DFT results

Crystal & Symmetry & Case & Theory & Result \\
\hline
monoclinic Ga$_2$PAs & P2$_1$/m, monoclinic & - & GFN1-xTB (tight binding) & volume 24 Å³ per atom \\
rhombohedral Ag$_2$ZrCl$_6$ & R$\bar{3}$, rhombohedral & (0001) facet, 11.7 Å thick film & HSE06 & ionization energy 8.1 eV \\